Simulation summary

Task: estimate the EAM (force field) result for Ti2W (I4/mmm) (+3% biaxial strain in the (001) plane).
Answer: energy difference ΔE with respect to the unstrained lattice 15.50 meV/atom and ⟨σ_∥⟩ (tension positive) 5.133 GPa

Task: estimate the sX-LDA result for PbSe2 (lead diselenide) (I4/mcm) (-1.5% uniaxial strain along [100]).
Answer: energy difference ΔE with respect to the unstrained lattice 0.644 meV/atom and tension-positive uniaxial stress -0.516 GPa

Task: estimate the r2SCAN result for Cd3Hg2S4Te (Imm2) (+3% biaxial strain in the (100) plane, other dimensions held).
Answer: energy difference ΔE with respect to the unstrained lattice 17.46 meV/atom and ⟨σ_∥⟩ (tension positive) 3.182 GPa

Q: What does HSE06 give for Ba2GaAl (R3m) (+3% biaxial strain in the (0001) plane)?
A: The energy difference ΔE with respect to the unstrained lattice is 15.00 meV/atom and the ⟨σ_∥⟩ (tension positive) is 1.836 GPa.